Computed values

Within LDA, a 2D sheet of SnPS3 (R-3) (2-layer-thick film) is found to have an average electron effective mass of 0.76 m_e.
the ordered Mg0.2Zn0.8S0.2Se0.8(11-20) surface (R3m) (8.0 Å thick layer) was studied in PET-OMat-S+D3(BJ) (machine-learned potential), where its specific surface energy equals 0.55 J m-2.
Within AM05, the (11-20) surface of α-Ti (P63/mmc) (10.3 Å film) (remark: doubtful: it includes the strain energy of another functional's geometry) is found to have a specific surface energy of 2.09 J m-2. Experiment gives Ti (P63/mmc) a mean surface energy of 1.7 J/m².
Within LDA, a 2D sheet of WTe2 (Pmn21) (2-layer-thick film) (remark: doubtful: the average over energy may be far from the value at the Fermi level itself, and can even change the other way) is found to have a near-Fermi-level density of states (DOS, window half-width ≈ 0.2 eV) of 0.200 states/eV per atom.
Within PBE+D3, the GaAl2In3N6(010) surface (Cm) (10.0 Å thick layer) is found to have a computed minimum direct band gap of 0.953 eV.
A sheet of Ga2TeSe (R3m) (3 layers) was studied in PBE+D3(BJ), where its nearest-neighbor distance averaged over all atoms equals 2.518 angstrom, its z_max − z_min of the atomic positions equals 21.19 angstrom and its mean interlayer d-spacing equals 8.139 angstrom.
Within r²SCAN, β-RuP4 (P-1) is found to have a computed maximum bandgap in the neighbourhood of the Fermi energy of 1.341 eV and a computed E_LUMO − E_HOMO of 1.341 eV. Measurements on it find a band gap of 0.64 eV (h, triclinic, powder, 400 to 550 K, thermal gap, twice the resistivity activation energy, resistivity vs temperature).
A neutral Al vacancy defect in wurtzite AlN (P63mc) (biaxial ε∥ = -0.5% on (0001), 36 atoms/cell) was studied in PBEsol+D3, where its cell spin magnetic moment equals 3 μ_B and its largest atomic spin magnetic moment equals 0.615 μ_B.